Formula, Space group, Theory, Formation energy per atom [eV/atom]
U2Co3Ge, P63/mmc, r2SCAN meta-GGA, -0.27
monoclinic Al3Ca2Pt2, #12, r2SCAN meta-GGA, -0.97
orthorhombic KO13Ta5, #57, r2SCAN meta-GGA, -3.07
tetragonal IrPd3Ti8, #123, r2SCAN meta-GGA, -0.53
tetragonal Ba4Ga4Pd, #137, r2SCAN meta-GGA, -0.51
monoclinic Ba3In3Mg, #12, r2SCAN meta-GGA, -0.48
AgNi2AsO6, R3, r2SCAN+U, -0.99
Tl7Sb2, Im-3m, r2SCAN+rVV10, -0.02
trigonal Ca2Rh12Si7, #147, r2SCAN meta-GGA, -0.92
Ga5Al2, P4/mbm, r2SCAN meta-GGA, 0.09
trigonal LaNi2P2Sc, #164, r2SCAN meta-GGA, -1.26
CsK2TaPo4, I-42m, r2SCAN+rVV10, -0.69